DFT results

IrCo2 (P-6m2) by GGA-PBEsol (remark: not the ground state) => volume 11.9 Å³ per atom
CoCu3Al6 (P3m1) by SevenNet-0 (machine-learned potential) => volume 14.5 Å³ per atom
La6PAs5 (C2/m) by r²SCAN => volume 29.5 Å³ per atom
SrCo2GeP (I4mm) by PET-OMat-S (machine-learned potential) => volume 17.4 Å³ per atom